Calculated properties

crystal	symmetry	system	method	remark	result	experiment
InGaPAs	Pmm2	-	PET-OMat-S (machine-learned potential)	-	enthalpy of formation -0.3 eV per atom	-
Fe2Co5Cu3	P3m1	-	PBEsol	-	average volume per atom 11 Å³/atom	-
AuNi3	Pm-3m	-	PBE	-	C44 93.69 GPa; maximum site-projected spin moment 0.544 Bohr magnetons; VRH Poisson's ratio 0.331; isotropic aggregate VP 4.674 km s⁻¹; polycrystalline transverse sound velocity 2.349 km s⁻¹; Debye temperature ΘD from the average sound velocity 336.6 K	-
MoGeSi	I4mm	+4.5% uniaxial strain along [110], other dimensions held	PBEsol	doubtful	average DOS within approximately ±0.2 eV of the Fermi level 0.140 states/eV per atom	-
PtPdEuAs2	P4/nmm, no. 129	under biaxial strain of -1.5% in the (001) plane	SevenNet-0 (machine-learned potential)	-	average volume per atom 20 Å³/atom	-
FeMn	P4/mmm	-	SevenNet-0 (machine-learned potential)	-	average volume per atom 11 Å³/atom	-
ordered AlTe0.25Se0.375S0.375	P3m1, no. 156	-	PBE+D3(BJ)	-	electron effective mass m* 0.65 m_e	-
Mn3Ge	P63/mmc, no. 194	-	PET-OMat-S (machine-learned potential)	-	enthalpy of formation -0.1 eV per atom	-
SrMn2Sn2	Cmcm	-	PBE	-	average volume per atom 25 Å³/atom	-
ordered In0.5Ga0.5As	R-3m, no. 166	with the lattice vectors of InGaTe2	PBEsol	-	average nearest-neighbor distance 2.933 Å; mean As-site bond distance (CN = 6) 2.998 Å	-
NbZrN2	P4/mmm, no. 123	-	PET-OMat-S (machine-learned potential)	-	enthalpy of formation -1.4 eV per atom	-
B1 cadmium(II) selenide	-	-	PET-MAD-S 1.6 (machine-learned potential)	-	bulk modulus K 63 GPa	bulk modulus 74 GPa (6-coordinate, high-pressure phase)
wurtzite ZnO	P63mc	+1% uniaxial strain along [1-100]	r2SCAN+D3(BJ)-ATM	-	electron effective mass m* 0.19 m_e	unstrained ZnO (wurtzite, P63mc): electron mass 0.27 m_e
VSeTe	-	2D form, strained -1% along both in-plane axes	PBEsol	-	net magnetization 0.3 μB per atom	-
Pd2CoTi3Ge3	Amm2, no. 38	-2% strain applied along the [001] axis	PET-MAD-S 1.6 (machine-learned potential)	-	average volume per atom 15 Å³/atom	-
KGaF4	I-4m2	-	PBE	-	cell length a 7.505 Å; cell parameter along the c axis 3.694 Å; density 2.950 g/cm³; average nearest-neighbor distance 1.977 Å	-
TiSSe	P21/m, no. 11	-	LDA	-	average DOS within approximately ±0.2 eV of the Fermi level 0.269 states/eV per atom	-
Pd3Co2Si10	I4/mmm, no. 139	under biaxial strain of +0.8% in the (001) plane	PBEsol	-	strain perpendicular to the (001) plane -1.181 %	-
Mo2W3HfN6	C2/m, no. 12	-	PBE	-	average DOS within approximately ±0.4 eV of the Fermi level 0.377 states/eV per atom	-
CSi2N4	P21/m, no. 11	-	PBEsol	doubtful	lowest zone-center optical phonon frequency (negative if imaginary) -63.91 1/cm	-
SnAu2Ag	F-43m, no. 216	-	PET-OMAD-S (machine-learned potential)	without LO-TO splitting	highest-frequency Γ mode without LO–TO splitting 121 1/cm	-
CoCrF2Cl2	Cmmm, no. 65	-	PBE	-	enthalpy of formation -1.3 eV per atom	-
SnCsI2Br	P4/mmm, no. 123	-	MACE-MPA-0+D3(BJ) (machine-learned potential)	without LO-TO splitting	highest-frequency Γ mode without LO–TO splitting 74 1/cm	-
BiK2SbTe4	C2/m, no. 12	-	PBEsol	-	Debye temperature ΘD from the average sound velocity 173.5 K	-